orthorhombic VRhNiS<sub>4</sub> (Imma) | DFT-r2SCAN | site moments (Ni): -0.95 μB | site moments (V): 1.46 μB
tetragonal HgCuCs<sub>2</sub>F<sub>6</sub> (I4/mmm) | r²SCAN+U | site moments (Cu): 0.78 μB